First-principles data

RPBE run on F at the Σ5(001) twist GB in fcc Ir, solute coverage 1.35 atoms/nm² (remark: the same calculation in r2SCAN missed its lab check) finished: energy change on moving the solute from its most stable bulk Ir site to the most stable segregation site (negative if bound) = -1.49 eV
r²SCAN run on Ru_Sc at the Σ3 (112)[1-10] STGB in L1₂ Al3Sc, solute coverage 0.61 atoms/nm² (remark: not checked against measurements) finished: energy of segregation from the same kind of site in bulk Al3Sc to the most stable site (negative if bound) = -1.47 eV
HSE06 run on ordered PbZr0.5Ti0.5O3 [R3m, rhombohedral], Rh_Ti center finished: emission linewidth at 300 K for electron capture by the 0 charge state = 0.59 eV
PBE0-D3(BJ)//ωB97X-D3(BJ) run on the product complex of the gas-phase abstraction WO2Cl2 + SiCl3 → WO2Cl + SiCl4, doublet (remark: not checked against measurements; strong spin-orbit coupling is left out) finished: enthalpy relative to the separated reactants at 298 K = -20.7 kJ/mol
r2SCAN+rVV10 run on bare Rh(111), band of the antisymmetric Rh-N stretch of NH2 bonded to two Rh (2 modes per cell) at the reacting site after the step N2H4 → NH2* + NH2* (N2H4 dissociates at its N-N bond), 1.0 nm² cell (remark: such values missed their lab check in r2SCAN+rVV10; the product may have lower forms) finished: harmonic frequency ω of the band's lowest-frequency mode = 364 1/cm, harmonic vibrational frequency of the band's highest mode = 374 1/cm
optB88-vdW on rev-vdW-DF2 geometries run on H-terminated Ge(111) (one H per surface Ge atom), ordered monolayer of the alkene C6H12 (Ge-H* + R-CH=CH2 → Ge-CH2CH2R*, R = butyl) (remark: this kind of calculation missed its lab check) finished: grafting density that minimizes the energy per molecule (candidates 3.61 and 4.81) = 4.81 molecules/nm²
ωB97M-V/SMD//B3LYP-D4 with 12 explicit outer waters plus a DLPNO-CCSD(T) correction found without them run on reaction [B(C2H4NO2)(OH)2] + H2O ⇌ [B(C2H4NO2)(OH)3]⁻ + H⁺ in aqueous solution, ligand, in any protonation state: glycinate (remark: the same calculation in ωB97M-V/SMD missed its lab check; the method's mean absolute error on like measurements is 1.9 log units) finished: −log Ka at 25 °C = 8.0
r2SCAN on HSE06 geometries run on HfZrO4 [Pc], La on Zr's site next to N on O's site, polar orthorhombic phase, Hf and Zr in alternate (001) planes, charge +1, spin 1/2, on the O site with 2 Hf and 2 Zr at a mean 2.19 Å, about C1 symmetry, nucleus: La with 7 O at 2.26 to 2.73 Å and 1 N at 2.67 Å, part of the defect, 2.67 Å from the atom with the most spin finished: Voronoi spin population of the atom = 0.003 electrons
harmonic transition-state theory on rev-vdW-DF2 run on elementary step TiBr4* → TiBr3* + Br* over the silicon-terminated (021) facet of C49-phase TiSi2 (axis convention a < c < b) (remark: this method missed its lab check on barriers; an adsorbed state has a lower form, perhaps behind a barrier; DFT didn't follow the whole path) finished: log₁₀ of the forward rate constant kf (s⁻¹) at 200 °C = 11.7, log₁₀ of the forward rate constant kf (s⁻¹) at 300 °C = 11.8, log₁₀ of the forward rate constant kf (s⁻¹) at 400 °C = 11.9
r²SCAN run on HfO2 + 6.25 at.% Lu (cation basis), orthorhombic Pbca, antipolar, with 1.56% of O sites empty to balance the dopant charge, coherent with the (001) plane of the polar phase at 0% biaxial strain, in its own most stable orientation, one SQS supercell (Hf30Lu2O63) (remark: not checked against measurements) finished: shortest cell edge in the pseudocubic setting = 5.041 Å, bpc (apc ≤ bpc ≤ cpc) = 5.073 Å, long-axis lattice parameter of the pseudocubic cell = 5.255 Å
HSE06 run on zinc telluride, Cu_Zn center, total spin moment of 1 μB in the 0 charge state and 0 μB in the -1 charge state (remark: such energies were too low in their lab check) finished: photon energy of vertical emission on electron capture at charge 0, if radiative = 1.95 eV, vertical absorption energy for exciting a valence band electron to the defect at charge 0 = 0.29 eV
RPBE on rescaled r2SCAN geometries run on Ti2AlN [P63/mmc], C trapped at a vacancy of Al, C next to 3 Ti and 2 Al, including the vacancy's formation, C taken from diamond, removed Al referred to the pure element (remark: not checked against measurements; a site further from the vacancy may bind it more) finished: solution energy without ZPE correction = 3.61 eV